Simulation summary

[r2SCAN+rVV10] Tl₆SCl₄ (space group No. 128): average partial charge on thallium by Bader partitioning = 0.64 e, average partial charge on sulfur by Bader partitioning = -0.96 e, average partial charge on chlorine by Bader partitioning = -0.73 e
[r²SCAN] Ag6ReF12 (space group R-3): average Bader volume of Ag = 19.2 Å3, average Bader volume of Re = 10.8 Å3, average Bader volume of F = 13.9 Å3